Computed values

Ir₂P (Fm3̄m) was studied in r2SCAN, where its mean density of states in a window of roughly ±0.2 eV centred on EF equals 0.273 states/eV per atom and its average Fermi velocity equals 10.82 10⁵ m/s.
A (111) film of Cu (about 8 Å thick, with Au for the outermost Cu) was studied in r2SCAN, where its mean density of states in a window of roughly ±0.2 eV centred on EF equals 0.267 states/eV per atom.
the bcc In (111) surface (20.4 Å thin film) was studied in PBE (remark: doubtful), where its mean density of states in a window of roughly ±0.2 eV centred on EF equals 0.442 states/eV per atom.
CdSnSb2 (R3m) was studied in PBE, where its mean density of states in a window of roughly ±0.2 eV centred on EF equals 0.213 states/eV per atom and its average Fermi velocity equals 4.577 10⁵ m/s.